Simulation summary

Bi<sub>3</sub>AsO<sub>6</sub> (space group #2) by r2SCAN meta-GGA → mean surface energy of the equilibrium shape 0.23 J/m², share of the equilibrium shape on its main form of face 30 %, flatness of the equilibrium shape 1.48, sphericity of the equilibrium shape 0.74
AgNiO<sub>2</sub> (space group #11) by r2SCAN meta-GGA → mean surface energy of the equilibrium shape 0.59 J/m², share of the equilibrium shape on its main form of face 57 %, elongation of the equilibrium shape 1.06